Computed values

According to WC, ordered Sn₀.₂₅Si₀.₇₅Se₂ (P4̄, #81) has an effective mass of electrons of 0.40 m_e.

At the SevenNet-l3i5 (machine-learned potential) level, PbCaZrHfO6 (F-43m) shows an E_form of -2.81 eV/atom.

At the GFN1-xTB (tight binding) level, ordered MoS₀.₅Se₁.₅ (P3̄m1, #164) ((0001) plane strained biaxially by +1.5%) (remark: doubtful: it relaxed to a cell whose proportions differ from the given one's by over 8%) shows a cell volume per atom of 20.2 Å³ per atom.

At the MACE-MPA-0 (machine-learned potential) level, sudburyite (PdSb) (P6₃/mmc, #194) ((101̄0) plane strained biaxially by +4.5%) shows an E(ε) − E(0) of 24.99 meV per atom and an avg. in-plane stress (+ = tension) of 3.966 GPa.